Simulation summary

DFT-LDA gives rutile TiO2 with 3 Ce for Ti in 8 formula units (one quasi-random cell, stress-free, space group C2, the ideal rutile cell's axes a ≤ b) (remark: not checked against measurements; undoped rutile TiO2 comes out much too soft; includes local shifts around the defects) a polar displacement parallel to a averaged over titanium sites of 0.160 Å, a mean Ti polar displacement along the b axis of 0.160 Å and an avg. Ti polar shift ∥ c of 0.000 Å.
RPBE on rescaled r²SCAN geometries gives a suspended (111)-oriented film, 0.71 nm in thickness, of cubic Au [Fm-3m] (3 atomic layers, 300 K, current along [10-1]) (remark: not checked against measurements) a conductance per unit width in the ballistic limit (Fermi energy shifted by -0.2 eV) of 8.07 G₀/nm, a conductance per unit width in the ballistic limit (Fermi energy shifted by -0.1 eV) of 8.56 G₀/nm, a conductance per unit width in the ballistic limit (Fermi energy shifted by +0.1 eV) of 8.86 G₀/nm and a conductance per unit width in the ballistic limit (Fermi energy shifted by +0.2 eV) of 8.61 G₀/nm.
r²SCAN+rVV10 predicts that a freestanding HfO2 membrane with (111) faces and 5 cation layers, derived from the monoclinic P21/c polymorph (at +1.5% biaxial strain, bare) (remark: the same calculation in HSE06 missed its lab check; the k-mesh can miss a band edge) has an ionization energy (IE) from the bulk VBM to the mean vacuum level of the two faces of 7.23 eV.
PBEsol on r²SCAN+rVV10 geometries gives a shorted capacitor of wurtzite Al0.67Sc0.33N (0001) between Al(111) electrodes (8 cation planes thick, ordered alloy with zigzag chains of the rarer cation, fcc Al strained to fit the film, abrupt single-domain model, with 1/3 N removed for each outermost cation at its top interface) (remark: not checked against measurements; an electrode reconstructed; such voltages were far off in lab checks, mostly with the wrong sign) a built-in potential at zero displacement field (top minus bottom electron barrier) of -0.32 V.